DFT results

C4H6MnO6 (space group P212121) / r2SCAN+U+rVV10 / electron mass (along c) 7.0 m_e / electron mass (along a) 19 m_e
PbSnI$_4$ (space group C2/m) / r2SCAN+rVV10 / electron mass (along b) 0.26 m_e / electron mass (along c) 0.28 m_e / electron mass (normal to the bc plane) 1.4 m_e
Cu2AlCrO4 (space group P-3m1) / r2SCAN+U / electron mass (in the ab plane) 2.2 m_e / electron mass (along c) 0.95 m_e
Ba$_4$Tc$_3$O$_{10}$ (space group I4/mmm) / r2SCAN / electron mass (in the ab plane) 0.28 m_e / electron mass (along c) 23 m_e
SrCa$_2$SnH$_2$ (space group Cmcm) / r2SCAN / electron mass (along c) 0.15 m_e / electron mass (along a) 0.61 m_e / electron mass (along b) 0.72 m_e
Ca$_3$Mn$_2$Ge$_3$O$_{12}$ garnet (space group I4$_1$/a) / r2SCAN+U / electron mass (in the ab plane) 9.1 m_e
KSrAs (space group Pnma) / r2SCAN+rVV10 / electron mass (along a) 0.19 m_e / electron mass (along b) 0.25 m_e / electron mass (along c) 0.28 m_e
C16H12N8PdPtS4 (space group C2/m) / r2SCAN+rVV10 / electron mass (along c) 3.5 m_e / electron mass (along b) 13 m_e / electron mass (normal to the bc plane) 38 m_e
K$_2$PuCl$_6$ (space group P-1) / r2SCAN+rVV10 / electron mass (at 18° from the normal to the ab plane) 14 m_e / electron mass (along a) 33 m_e
BaV$_2$O$_5$(SeO$_3$) (space group Pnma) / r2SCAN / electron mass (along b) 0.95 m_e / electron mass (along a) 15 m_e / electron mass (along c) 20 m_e
CuAu$_2$F$_8$ (space group P2$_1$/c) / r2SCAN / electron mass (at 2° from a) 4.2 m_e / electron mass (at 2° from the normal to the ab plane) 38 m_e / electron mass (along b) 46 m_e
Cs$_3$NaPb$_4$ (space group Cmcm) / r2SCAN / electron mass (along b) 0.33 m_e / electron mass (along c) 0.46 m_e / electron mass (along a) 0.69 m_e